Calculations on monoclinic Zr₄SnTe₁₀ [C2/m, #12] with r2SCAN+D3(BJ) yield a Te-site bond length averaged over the 3 nearest neighbours of 2.918 angstrom.